* As substituting for Si at the coincidence interface of C54 TiSi2(001) with Si-terminated 3C-SiC(111), one solute atom per 0.59 nm², matched at 3:7 surface cells, rotated by 10.7°, SiC strained by 1.6% and 1%, with a the shortest axis and c the longest: DFT (r2SCAN) (remark: not checked against measurements; an idealized interface, with no sites tried inside the SiC) ΔEFS of a substitutional solute, bulk TiSi2 site to TiSi2 fracture surface (negative if bound) -0.88 eV
* amorphous indium gallium oxide with an atomic In:Ga ratio of 3:1, nearest metal to an H on metal at an O vacancy holding one H (charge +1): LAK ΔSCF on r2SCAN geometries (remark: not checked against measurements; a learned potential made the glass) 1σ spread of the Ga 2p core-level binding-energy shift over 7 sites where that atom is Ga 0.21 eV
* clean (110) surface of molybdenum, reaction MoO2Br2 → MoO2Br* + Br* at a full inhibitor layer of bis(dimethylamino)dimethylsilane (bound by SiMe2(NMe2)2 → SiC6H17N2* + ½ H2; 2.0 per nm²), less one molecule per cell,, 1.54 nm² cell: optB88-vdW//r2SCAN+rVV10 (remark: not checked against measurements; other bonds change too) reaction energy to the adsorbed products, relative to the separated reactants -5.67 eV
* freestanding (100)-oriented ZrO2 thin film 6 cation layers thick, cut from the ferroelectric orthorhombic Pca2_1 phase, polar axis c, with 1 × (O replaced by NH) on each face per 26 Å² cell: r2SCAN+rVV10 (remark: not checked against measurements) bond length averaged over cation layer 1 as counted from each of the two surfaces 2.073 Å, bond length averaged over cation layer 2 as counted from each of the two surfaces 2.122 Å, bond length averaged over cation layer 3 as counted from each of the two surfaces 2.133 Å
* Mn on the Al site at the Σ5 (310)[001] symmetric tilt grain boundary of L1_2 Al3Sc, 0.95 solute atoms per nm²: r2SCAN + Landauer transport (remark: this method missed its lab check on pure metals' clean boundaries; what a magnetic solute adds depends strongly on the functional; may not be converged) RA_↑ 3.73 fΩ m², spin-down resistance-area product 3.82 fΩ m²
* GaCl2(NC4H8)⁻(g) → GaCl(NC4H8)(g) + Cl⁻(g), ligand: pyrrolidino: ωB97M-V//ωB97X-D3(BJ) (remark: not checked against measurements) dissociation energy D_0 1.99 eV
* Zn-W co-doped wurtzite AlN with 12.5% Zn and 4.17% W on the cation sites, stress-free, one quasi-random Al40Zn6W2N48 cell: DFT-LDA κ⊥ (static, perpendicular to c, fixed strain) 9.35, εzz (static, z ∥ c) at constant strain 11.75
* Os–Br bond in gas-phase OsBr: ωB97M-V//ωB97X-D3(BJ) (remark: not checked against measurements; includes a large, rough spin-orbit shift) bond strength (BDE, 0 K) 2.89 eV
* BeO (beryllium oxide) (P6_3mc, No. 186), prism-plane stacking fault with (11-20) fault plane, with a shift of 1/2[1-101]: LDA on r2SCAN geometries (remark: not checked against measurements) fault energy per unit area 1157 mJ/m²
* transfer of one oxygen atom from adsorbed RuO(acac) to the Ru(10-15) surface to leave adsorbed Ru(acac), acac: acetylacetonate: r2SCAN+rVV10//rev-vdW-DF2 (remark: the same calculation in rev-vdW-DF2 missed its lab check) energy barrier for the surface reaction from the adsorbed initial state 0.69 eV
* Ru/Si-terminated CsCl-structured RuSi(110) with adsorbed cyclo[CH(SiCl2)CHCHCHCH]: rev-vdW-DF2 (remark: this method missed its lab check) formation energy relative to HCl(g), SiH4(g), CH4(g) and H2(g) 1.99 eV
* Ir (iridium) (Fm-3m, No. 225), ISF lying in the (111) plane, under 2% tensile biaxial strain in the plane: DFT (r2SCAN) (remark: not checked against measurements) fault energy per unit area 382 mJ/m²
* 4H-silicon carbide (P6_3mc, No. 186), Al substituting for Si (Al_Si), in its lowest form at each charge: hybrid DFT (HSE06) (remark: not checked against measurements) relaxation volume in charge state 0 3.6 Å^3, formation energy sensitivity to equibiaxial tensile strain in the (001) plane for the defect with charge 0, ∂E_form/∂ε -63 meV/%, strain sensitivity of the defect formation energy under [100] uniaxial tensile stress, signed minimum over orientations (q = 0) -72 meV/%, strain sensitivity of the defect formation energy under [100] uniaxial tensile stress, signed maximum over orientations (q = 0) -1 meV/%
* gas-phase dissociative electron attachment e⁻ + ZnH(OiPr) → Zn(OiPr) + H⁻: r2SCAN-D4//ωB97X-D3(BJ) (remark: not checked against measurements) thermochemical threshold Eth(0 K) 2.67 eV
* clean hexagonal La2O3(0001), C atom (in C2H3O2; bonded to 2 O and C, and to La of the surface) of reacted acetic acid (split into C2H3O2 (on La) and H (on O)), coverage 0.83 per nm²: r2SCAN on r2SCAN+rVV10 geometries (remark: other products may be lower) ground-state partial charge on C from Bader analysis 1.64 e
* gas-phase dissociation Ti(C5Me5)⁺ → Ti + C5Me5⁺: ωB97M-V//ωB97X-D3(BJ) (remark: not checked against measurements; a ground state's spin is unsure) dissociation energy D_0 4.91 eV
* BaPtAs2 (Cmcm, No. 63), r2SCAN structure, axes c < a < b: DFT (r2SCAN) ballistic-limit conductance per cross-sectional area, current crossing the (001) plane 0.397 ×10¹⁵ S/m², ballistic-limit conductance per cross-sectional area, current crossing the (100) plane 0.356 ×10¹⁵ S/m², ballistic-limit conductance per cross-sectional area, current crossing the (010) plane 0.183 ×10¹⁵ S/m², ballistic-limit conductance per cross-sectional area, current crossing the (110) plane 0.349 ×10¹⁵ S/m², ballistic-limit conductance per cross-sectional area, current crossing the (101) plane 0.405 ×10¹⁵ S/m², ballistic-limit conductance per cross-sectional area, current crossing the (011) plane 0.389 ×10¹⁵ S/m²
* cleavage of the Ge–O bond by HBr in water for the Ge(OH)3-OSiH3 cluster model of oxidized SiGe, 3 further explicit waters, etchant at 1 mol/L, its parts already together, associative path: r2SCAN-D4/SMD//B3LYP-D4 (remark: this method missed its lab check; the change with temperature is unreliable) log10 of the pseudo-first-order Eyring rate constant per bond in s⁻¹ at 80 °C and 1 mol/L preassociated etchant 4.6
* MoCl5 on the mono-H-terminated diamond(100)-(2×1) surface, one H per dimer atom, coverage 0.99 per nm², intact: RPBE-D3//r2SCAN+rVV10 (remark: not checked against measurements; the gap nearly closes, so it's sensitive to the cell and method) ΔE_ads (negative means binding) -0.73 eV
* the gas-phase dissociative electron attachment e⁻ + CrO → Cr + O⁻: PBE0-D3(BJ)//ωB97X-D3(BJ) (remark: not checked against measurements) thermochemical threshold Eth(0 K) 2.76 eV
* gas-phase dipolar dissociation e⁻ + FNO2 → FNO⁺ (ion–neutral complex) + O⁻ + e⁻: ωB97M-V//ωB97X-D3(BJ) (remark: not checked against measurements) thermochemical threshold Eth(0 K) 13.25 eV
* diamond cubic Si (Fd-3m), Fe on Si's site, charge 0, spin 2, about Cs symmetry, nucleus: Si with 4 Si at 2.35 to 2.36 Å, 5.94 Å from the atom with the most spin, mean of 2 alike: PBEsol on HSE06 geometries (remark: not a gapped ground state in this method) spin-up minus spin-down electron count in the atom's Voronoi cell 0.022 electrons
* gas-phase reaction Ti(OMe)4 + H2S → Ti(OMe)3(SH) + MeOH: transition-state theory on ωB97M-V//PBE0-D3(BJ) (remark: not checked against measurements; the saddle lies below the separated products; the barrier from the reactants' complex may be much higher) log10 of the pseudo-first-order rate constant in s⁻¹ at 100 Pa of co-reactant and 200 °C -1.9, log10 of the pseudo-first-order rate constant in s⁻¹ at 100 Pa of co-reactant and 300 °C -1.1, log10 of the pseudo-first-order rate constant in s⁻¹ at 100 Pa of co-reactant and 400 °C -0.6
* near-interface trivalent carbon defect (C in place of a top-layer Si, bound to three C) in model 4 of the polar-face SiO2/4H-SiC stack, 0.9 Å into the 4H-SiC from interface 1, the Si face, (0001), of 4H-SiC against SiO2, total charge 0, reaction: C-H + H′2 → C-H′ + HH′: r2SCAN+rVV10 + transition-state theory with a kT/h prefactor (remark: one path at one site in one model; the same calculation in HSE06 missed its lab check) base-10 logarithm of the zero-point-corrected forward rate in s⁻¹ at 125 °C -38.1, base-10 logarithm of the zero-point-corrected forward rate in s⁻¹ at 400 °C -17.0, log10 k_−1 (k_−1 in s⁻¹, reverse step, ZPE-corrected) at 125 °C -38.1, log10 k_−1 (k_−1 in s⁻¹, reverse step, ZPE-corrected) at 400 °C -17.0